DFT results

Crystal; System; Method; Remark; Reaction energy at infinite separation of the adsorbed species [eV]
reaction Me-amd* → CH3NC(CH3)NCH2* + H* on Ru/Si-terminated CsCl-type RuSi(110); Me-amd: N,N'-dimethylacetamidinate; RPBE//rev-vdW-DF2; not checked against measurements; 0.47